Calculated properties

Sc7NBr12 (space group R-3, no. 148) | r2SCAN+rVV10 | modulus of rigidity (G): 23.7 GPa | E-modulus: 57.0 GPa | negative ratio of transverse to axial strain: 0.20 | ρ: 4.40 g/cm3 | bulk modulus under hydrostatic loading: 32.0 GPa | universal anisotropy: 0.01
Sr4ScTi3O12 (space group Im-3m, no. 229) | r2SCAN | bare intraband plasma frequency ħω_p: 1.64 eV | energy of the lowest plasmon mode: 0.84 eV | spectral width of the transmission window above the plasmon: 2.51 eV | solar-weighted absorptance of an optically thick sample: 84 % | T_vis of a 10 nm film: 95 % | mean imaginary dielectric constant ε₂ due to interband transitions at wavelengths of 800 to 2500 nm: 0.32
Ca4InGa2 (space group R-3m, no. 166) | r2SCAN | magnitude of the Ga quadrupole coupling constant: 0.997 MHz | highest NQR transition frequency for Ga: 0.498 MHz
NaY2IrO6 (space group P2_1/c, no. 14) | r2SCAN | theoretical band gap: 0.34 eV